r2SCAN+U predicts that CuF9Tl3Zn2 (space group C2/m, #12) has an electric field gradient Vzz at Cu of -25.4 ×10²¹ V/m², a copper electric field gradient (EFG) asymmetry parameter of 0.01, an unsigned quadrupole coupling constant (QCC) of Cu of 135 MHz, a Cu NQR frequency ν_NQR (highest line) of 67.5 MHz, an electric field gradient Vzz at Zn of -1.77 ×10²¹ V/m² and a zinc electric field gradient (EFG) asymmetry parameter of 0.06.